Simulation summary

| compound | space group | case | method | remark | result |
|---|---|---|---|---|---|
| monoclinic In3Al2N3P2 | Cm | neutral missing In atom (site 2 of 3), 30-atom cell | r2SCAN | - | average outward breathing displacement of the defect's nearest neighbours -0.882 Å; greatest distance moved by any host atom 2.413 Å |
| trigonal intermetallic Mg7In4Sn | P-3m1 | neutral missing Mg atom (site 4 of 4), 48-atom cell | r2SCAN | - | average outward breathing displacement of the defect's nearest neighbours -0.044 Å; greatest distance moved by any host atom 0.093 Å |
| orthorhombic TaTi3Si2Ge2 | Pmm2 | neutral Ta-on-Ge antisite defect (site 1 of 2), 32-atom cell | r2SCAN | - | average outward breathing displacement of the defect's nearest neighbours -0.016 Å; greatest distance moved by any host atom 0.175 Å |
| Co2Ni2InSb | P-6m2 | neutral Ni vacancy (next to 6 Co, 3 In and 2 Sb), 36-atom cell | PBEsol | not the ground state | average outward breathing displacement of the defect's nearest neighbours -0.030 Å; greatest distance moved by any host atom 0.280 Å |
| triclinic copper iodide CuI3 | P-1 | neutral missing I atom (site 3 of 3), 32-atom cell | r2SCAN | - | average outward breathing displacement of the defect's nearest neighbours 0.551 Å; greatest distance moved by any host atom 0.886 Å |
| hexagonal manganese tin antimonide Mn4SnSb3 | P-6m2 | neutral missing Mn atom (next to 2 Mn and 6 Sb), 32-atom cell | PBEsol | - | average outward breathing displacement of the defect's nearest neighbours -0.045 Å; greatest distance moved by any host atom 0.068 Å |
| Ta2Ru3In | P4/mmm | neutral Ta vacancy, 24-atom cell | r2SCAN | - | average outward breathing displacement of the defect's nearest neighbours 0.002 Å; greatest distance moved by any host atom 0.097 Å |
| orthorhombic ruthenium silver copper oxide RuAgCuO4 | Imma | neutral missing Ag atom, 28-atom cell | r2SCAN | - | average outward breathing displacement of the defect's nearest neighbours -0.013 Å; greatest distance moved by any host atom 0.061 Å |
| orthorhombic ordered Sn0.25Si0.25Ge0.5 | C222 | neutral missing Sn atom (site 2 of 2), 24-atom cell | r2SCAN | - | average outward breathing displacement of the defect's nearest neighbours 0.045 Å; greatest distance moved by any host atom 0.136 Å |
| cubic intermetallic Fe15Pd | Pm-3m | neutral missing Fe atom (site 4 of 4), 32-atom cell | r2SCAN | doubtful: the result may have an error that comes from the set-up or the analysis | average outward breathing displacement of the defect's nearest neighbours -0.040 Å |
| hexagonal intermetallic Mg3Rh2NiIn3 | P-62m | neutral Ni-on-Rh antisite defect, 27-atom cell | r2SCAN | - | average outward breathing displacement of the defect's nearest neighbours -0.017 Å; greatest distance moved by any host atom 0.108 Å |
| tetragonal Co2Ge (dicobalt germanide) | P4/nmm | neutral Ge-on-Co antisite defect (9-fold site), 24-atom cell | PBEsol | - | average outward breathing displacement of the defect's nearest neighbours 0.041 Å; greatest distance moved by any host atom 0.159 Å |
| monoclinic ordered Zr0.5Ti0.5GeO4 | Cm | neutral missing O atom (site 1 of 8), 36-atom cell | PBEsol | - | average outward breathing displacement of the defect's nearest neighbours -0.095 Å; greatest distance moved by any host atom 0.227 Å |
| tetragonal intermetallic CrCo2Ga | P4/mmm | neutral missing Co atom, 32-atom cell | r2SCAN | - | average outward breathing displacement of the defect's nearest neighbours -0.013 Å; greatest distance moved by any host atom 0.076 Å |
| rhombohedral titanium vanadium nickel silicide TiV2NiSi2 | R-3m | neutral missing Ti atom, 24-atom cell | r2SCAN | - | average outward breathing displacement of the defect's nearest neighbours -0.036 Å; greatest distance moved by any host atom 0.067 Å |
| orthorhombic intermetallic ScNbPt2Sn2 | Pmn21 | neutral missing Sc atom, 24-atom cell | r2SCAN | - | average outward breathing displacement of the defect's nearest neighbours -0.027 Å; greatest distance moved by any host atom 0.202 Å |